Calculated properties

HSE06 run on BaAg2Sn2 (I4/mmm, no. 139), (100) slab, 7.2 Å film finished: computed energy band gap = 0.00 eV
HISS run on Ca5Ag (P4/mmm, no. 123) finished: computed energy band gap = 0.00 eV
HSE06 run on Sc6TaO12 (R-3, no. 148), (11-20) slab, 9.2 Å film finished: computed energy band gap = 4.76 eV
r²SCAN run on RhPd, (0001) film, about 9 Å thick ({0001} on the underlying hexagonal axes) finished: computed energy band gap = 0.00 eV
PBEsol run on MgCdSSe (Pmn21), (100) surface, 4.2 Å film finished: computed energy band gap = 2.73 eV
r²SCAN run on SrSn2Ge2, (11-20)-oriented film, about 10 Å thick (on the ordered crystal's own axes), with In for the outermost Sn finished: computed energy band gap = 0.00 eV
LDA run on Cu5Zn4In (P4/mmm, no. 123) finished: computed energy band gap = 0.00 eV
r²SCAN run on Ta5Mo (P-3m1, no. 164) finished: computed energy band gap = 0.00 eV
HSE06 run on BaRuZnP, (100)-oriented film, about 8 Å thick (on the ordered crystal's own axes), with Fe for the outermost Ru finished: computed energy band gap = 0.00 eV
HSEsol run on ThCuPO (P4/nmm, no. 129), (100) slab, 7.7 Å film finished: computed energy band gap = 0.49 eV
HSE06 run on Cs2Rb4Au6SbAs3 (Pm, no. 6) finished: computed energy band gap = 1.65 eV
PBEsol run on K2In2IBr5 (P1, no. 1) finished: computed energy band gap = 0.88 eV
HISS run on Ag2In3 (C2/m, no. 12), (100) slab, 4.5 Å film finished: computed energy band gap = 0.00 eV
HSE06 run on TiCo, (001)-oriented film, about 8 Å thick, with Ni for the outermost Co finished: computed energy band gap = 0.00 eV
r²SCAN run on La4AgIn (P4/mmm), (110) surface, 5.5 Å film finished: computed energy band gap = 0.00 eV
HSE06 run on Ga2V2O7 (C2/m, no. 12), (010) slab, 4.3 Å film finished: computed energy band gap = 1.93 eV
HSE06 run on BaPtZn (P-6m2), (11-20) surface, 8.8 Å film finished: computed energy band gap = 0.00 eV
rev-vdW-DF2 run on W5As4, (110)-oriented film, about 14 Å thick finished: computed energy band gap = 0.00 eV
PBEsol run on Sc4Ti2Zn7 (R3m) finished: computed energy band gap = 0.00 eV
LDA run on IrNiRu2Cu2 (C2/m, no. 12) finished: computed energy band gap = 0.00 eV
PBEsol run on CuIn2SbSe2 (F222, no. 22) finished: computed energy band gap = 0.00 eV
r²SCAN run on VAu8 (I4/mmm, no. 139), (001) slab, 6.0 Å film (remark: not the ground state) finished: computed energy band gap = 0.00 eV
HSE06 run on Ni3Ag3Sn2 (R-3m), (11-20) surface, 10.9 Å film finished: computed energy band gap = 0.00 eV
PBEsol run on SrRhNiGa2 (I-4m2, no. 119), (100) slab, 4.1 Å film finished: computed energy band gap = 0.00 eV